ZrTiAs2Se2 [#12]
functional: r2SCAN
ρ: 6.378 g/cm³
mean nearest-neighbor separation: 2.606 Å
cell length a: 6.279 Å
lattice constant b: 12.54 Å
lattice constant c: 6.305 Å
β (conventional cell): 110.3 °

nevskite (bismuth monoselenide), -0.75% uniaxial strain parallel to [1-100]
functional: r2SCAN+D3(BJ)
average transverse strain: 0.300 %